[r²SCAN0] CaRe2O8 (calcium perrhenate) in No. 147: formation energy = -2.07 eV per atom
[r²SCAN+rVV10] BaPtSe3 in P63/mmc: computed least direct gap = 0.63 eV
[r2SCAN meta-GGA] SrYMgFeO6 in Pc: magnetic moment = 0.00 μB per atom
[r²SCAN+rVV10 with independent particles and HSE06's gap] LiGaSi2SeS in No. 164: spread of the onset of absorption between polarisations = 0.42 eV, electronic permittivity by independent particles = 7.37, limiting solar efficiency of a film 500 nm thick = 9.6 %, absorption coefficient at 589 nm = 0.25 per μm
[r²SCAN+rVV10, from the Fermi surface] BiTiSe2 in R-3m: mean plasma frequency = 4.35 eV
[r2SCAN meta-GGA] ScAlF6 in No. 148: bulk modulus = 23 GPa
[r²SCAN+rVV10] CTe2 in Cmce, (100) surface: surface energy = 0.13 J/m²
[r2SCAN meta-GGA] Sc8O7 in No. 225: bulk modulus = 173 GPa
[r2SCAN meta-GGA] Sc4HfN5 in No. 71: bulk modulus = 226 GPa
[r²SCAN+D4] Al2C in No. 166: density = 3.00 g/cm³, states at Fermi level = 0.243 per eV per atom
[HSE06 hybrid DFT] SrSi2O5 in No. 62: computed least direct gap = 6.74 eV
[HSE06 hybrid DFT] TiFeRhAl in No. 131: computed band gap = 0.34 eV
[HSEsol, of the electrons alone, at long wavelengths] BeHgSi2As4 in No. 82: birefringence = 0.010, refractive index = 3.358
[strained cells' levels (r²SCAN, without spin-orbit coupling)] LaHTe in No. 187, temperature: 900, bands: hse06, carriers: electrons, doping: 19: electrons' deformation potential = 2.4 eV
[perturbation theory (r²SCAN)] LiHf2Co2CuSn2 in No. 160, temperature: 300, bands: hse06, carriers: holes, doping: 19: electronic permittivity, as AMSET was given it = 25.1
[rev-vdW-DF2] NaCl-type stannous sulfide: formation energy = -0.50 eV per atom; vs experimental value: SnS (Pnma): formation enthalpy -101.8 kJ/mol (298 K)
[r2SCAN meta-GGA] AcInBiSb in No. 11, (001) surface plane: surface energy = 0.70 J/m²
[r²SCAN+rVV10] SbSe in No. 11: formation energy = -0.22 eV per atom
[HSE06 hybrid DFT] Be2Nb2O7 in No. 15: computed band gap = 3.17 eV
[r2SCAN meta-GGA] YW4C4 in I4/m, (231) surface: surface energy = 2.32 J/m²
[r²SCANh] Li3Ta3OS2F12 in No. 9: computed least direct gap = 4.36 eV, computed band gap with spin-orbit coupling = 4.19 eV, density = 4.09 g/cm³, energy above competing phases = 54 meV/atom
[r2SCAN meta-GGA] Li2AgTaTe4 in No. 111, temperature: 300: lattice thermal conductivity in its best direction at 300 K by the Boltzmann equation in r2SCAN = 2.89 W/(m K), mean lattice thermal conductivity with one isotope of each element at 300 K by the Boltzmann equation in r2SCAN = 1.86 W/(m K), share of the heat-carrying phonons' scattering that is by four-phonon collisions in r2SCAN at 300 K = 40 %, free path beyond which half of the heat is carried at 300 K by the Boltzmann equation in r2SCAN = 68.7 nm, lattice thermal conductivity along a at 300 K by the Boltzmann equation in r2SCAN = 1.32 W/(m K), lattice thermal conductivity along b at 300 K by the Boltzmann equation in r2SCAN = 1.32 W/(m K)
[Meep, on r²SCAN+U with the gap of HSE06] MnV2O6 in Pbcn: wire-grid extinction ratio at 193 nm = 30.0 dB, wire-grid transmittance at 193 nm = 28 %
[r2SCAN meta-GGA] Zr3NiAl2N in Fd-3m, (110) surface, no spin: surface energy = 2.16 J/m²